v2-sregTM run on Cu1 Nb2(101) surface (#140), d_slab = 9.5 Å finished: workfunction = 4.23 eV
r2SCAN meta-GGA run on ordered Cd₀.₅Zn₀.₅O (#160), nitrogen at the oxygen position (next to 3 Cd and 1 Zn), 1 out of 16 finished: lattice parameter along the a axis = 3.355 angstrom, unit-cell parameter c = 34.20 angstrom, mean dopant-site bond length (CN = 4) = 2.098 angstrom, volumetric strain based on volume per atom = 0.036 %
DFT (PBEsol) run on Ga1 In2 N5 Sc2(100) surface (#12), d_slab = 18.4 Å finished: workfunction = 5.21 eV
DFT-LDA run on disilver trioxide (Ag₂O₃) (#43), (110)-oriented surface, d_slab = 16.2 Å finished: conduction band minimum below the vacuum level = 6.53 eV
HSE06 hybrid DFT run on C3 Hf4 N2 Ta1 (#8), neutral nitrogen vacancy (next to 4 Hf and 2 Ta), 30-atom cell, μi = μi(pure element) (remark: doubtful: it includes the strain energy of another functional's geometry) finished: E_form = 2.74 eV
DFT (PBEsol) run on In2NAs (P1), neutral F interstitial, 24-atom cell finished: theoretical electronic gap between occupied and empty levels = 0.000 eV
HSE06 hybrid DFT run on Cd1 Pb2 S5 Sn2 (#12), neutral tin-on-lead antisite, supercell size: 30 atoms (remark: doubtful: the cells may differ in a second way, such as a distortion that only some of them made, so their differences needn't come from the stated change) finished: maximum host-atom displacement Δr_max = 0.378 angstrom
HSE06 hybrid DFT run on Ag1 Al1 Cu2 (#59) finished: theoretical E_gap = 0.00 eV
r2SCAN+D4 run on InGa4AlSb6 (Cm), (010) surface, 19.6 Å film finished: ionization energy = 4.73 eV
AM05 run on Cu3Au-type TiIr₃, indium at the iridium position, 1 out of 24 finished: electronic density of states near the Fermi level (within about 0.4 eV) = 0.691 states/eV per atom
DFT (PBEsol) run on Cd1 Gd1 Pd1 (#189) finished: theoretical E_gap = 0.00 eV
r2SCAN+D3(BJ) run on Ga8Te3Se5 (P3m1) finished: lattice parameter along the a axis = 3.878 angstrom, unit-cell parameter c = 32.77 angstrom
DFT (PBEsol) run on Co3 Ru2(100) surface (#12), d_slab = 3.6 Å finished: theoretical E_gap = 0.00 eV
r2SCAN meta-GGA run on Hf3Zr3TaN8 (R-3m), neutral Ta-on-Hf antisite, 30-atom cell, from the pure elements (remark: doubtful) finished: E_form = 1.77 eV
rev-vdW-DF2 run on At4 Ta1 (#12), niobium at the tantalum position, 25% Nb substitution finished: theoretical electronic gap between occupied and empty levels = 0.105 eV
DFT-LDA run on K4CdCl6 (R-3c), neutral Cd-on-K antisite (8-fold site), 44-atom cell, from the pure elements (remark: doubtful: it includes the strain energy of another functional's geometry) finished: E_form = 4.21 eV
r2SCAN meta-GGA run on Ir2 Ni1(100) surface (#71), d_slab = 12.1 Å finished: surface energy = 2.94 J/m^2
r2SCAN meta-GGA run on Pb2AuI7 (P-1), neutral I vacancy (site 4 of 4), 30-atom cell, from the pure elements finished: E_form = 1.36 eV
DFT (PBEsol) run on Ba3 Cu2 O5(010) surface (#71), d_slab = 6.1 Å finished: conduction band minimum below the vacuum level = 2.96 eV
PET-OMat-S (machine-learned potential) run on Mn2 O6 Zn1 (#162) finished: elastic stiffness coefficient c44 = 54.52 GPa, Voigt-Reuss-Hill Poisson ratio ν_VRH = 0.299, speed of sound (longitudinal, polycrystalline) = 6.647 km s⁻¹, transverse wave speed cT in a polycrystalline solid = 3.556 km s⁻¹, θD from elastic constants = 544.3 K
HSE06 hybrid DFT run on BaIrNiSi2 (I-4m2), Ru substituting for Ir, 1 in 5 (remark: doubtful: it includes the strain energy of another functional's geometry) finished: ΔE_sub = 0.13 eV
HISS run on Cu2 Pd1 Sn2 (#187), lithium at the palladium position, 1 out of 6 finished: electronic density of states near the Fermi level (within about 0.4 eV) = 0.252 states/eV per atom
r2SCAN+D3(BJ)-ATM run on Cd2 Se3 Zn1 (#44) finished: formation energy = -0.77 eV per atom
DFT (PBEsol) run on Co2 Mo1 Pt1, (100)-cut slab, thickness ~7 Å, Rh replacing the outermost Co atoms finished: average nearest-neighbor distance = 2.516 angstrom, thickness t measured between outermost atomic centres = 5.670 angstrom, distance from a substituted site to the nearest host atom in the film = 2.502 angstrom